r2SCAN predicts that an O atom (bonded to 3 In and 1 Ga; 3.19 Å from the defect) at interstitial H (charge -1; as a hydroxyl; nearest metals In at 2.5 Å, Zn at 2.6 Å, In at 2.8 Å, Zn at 2.8 Å and Zn at 2.8 Å) in low-density amorphous InGaZnO$_{4}$ (4.75 g/cm³) (remark: such values missed their lab check; a learned potential made the glass; metals trap two of the electrons, and in HSE06 such forms are almost never as stable as charge +1; includes a lasting rearrangement of the glass) has a quadrupole coupling C_Q of ¹⁷O of -3.01 MHz and a field-gradient asymmetry η of 0.73.